Task: estimate the r2SCAN result for AuN4PdRe2 (P-3m1).
Answer: E_form -0.11 eV per atom

Task: estimate the HSE06+D3 result for Cs8Cu3Li5Te8 (Pm).
Answer: E_form -1.02 eV per atom

Task: estimate the PBEsol result for NiAg2In6 (P-3m1).
Answer: E_form -0.07 eV per atom

Task: estimate the r2SCAN+rVV10 result for AgBa2Br3 (P21/m).
Answer: E_form -1.85 eV per atom

Task: estimate the r2SCAN+rVV10 result for Ca2O3 (P2/c).
Answer: E_form -2.61 eV per atom

Task: estimate the r2SCAN result for C4Ti3V (Pm-3m).
Answer: E_form -0.83 eV per atom

Q: What does r2SCAN give for CrN33O15Zr31 (P1)?
A: The E_form is -2.29 eV per atom.

Task: estimate the r2SCAN+rVV10 result for GdIn17As6Se36 (P1).
Answer: E_form -0.58 eV per atom